Calculated properties

- Al2Si2O5(OH)4 (No. 9): hybrid DFT (HSE06) theoretical Eg 7.17 eV
- Ca2LaNbO6 (No. 146): GW (G0W0 from r²SCAN) theoretical Eg 5.90 eV
- Rb2LiMnBr5 (No. 36): hybrid DFT (HSE06) theoretical Eg 4.62 eV
- CaY2GeC (No. 123): DFT (r2SCAN) theoretical Eg 0.00 eV
- Rb2Sr2TeO6 (C2/m): DFT (r2SCAN) theoretical Eg 2.93 eV
- CoP4O11 (P21/c): hybrid DFT (HSE06) theoretical Eg 4.94 eV
- HfCoRuIn (F-43m): hybrid DFT (HSE06) theoretical Eg 0.00 eV
- C8H10Cu2I3NO2 (No. 2): hybrid DFT (HSE06) theoretical Eg 1.25 eV